Mn2OsSn [F-43m], cell parameters taken from Mn2FeSn by r2SCAN -> average nearest-neighbor distance ⟨dNN⟩ 2.686 Å, ⟨dNN⟩ (Os site, 8-fold coordination) 2.686 Å